DFT results

Crystal & Space group & Case & Functional & Result \\
\hline
bixbyite In2O3 & Ia-3 & Mo on In's site next to N on O's site, charge +2, on the In site with 6 O at 2.13 to 2.23 Å, atom: Mo with 1 N at 1.75 Å and 5 O at 1.90 to 2.35 Å, part of the defect & DFT (r2SCAN) & Bader charge of Mo (ground state) 2.59 e \\
2H-MoS2 & No. 194 & Re_Mo-V_Mo associate, 2H, expt. lattice, -1 charge state & DFT (r2SCAN) & Bader charge of Mo (mean over 2 atoms 4.1 Å from the defect's centre) 1.23 e; Bader charge of Mo (one atom 4.2 Å from the defect's centre) 1.34 e; Bader charge of Mo (one atom 4.3 Å from the defect's centre) 1.27 e; Bader charge of Mo (one atom 4.7 Å from the defect's centre) 1.24 e; Bader charge of Mo (one atom 4.8 Å from the defect's centre) 1.33 e \\